DFT results

When Mo on a Ni site at the Σ9 (221)[1-10] symmetric tilt grain boundary of CsCl-structured NiAl (ground-state solute position, one solute per 0.74 nm² of boundary) is calculated with r2SCAN, the shortest Mo-Ni distance from the solute is 2.55 Å, the shortest Mo-Al distance from the solute is 2.56 Å, the Bader charge of the Mo solute is -1.99 e, the Hirshfeld magnetic moment of the Mo solute is 0.00 μB and the Voronoi volume of the Mo solute is 12.9 Å³.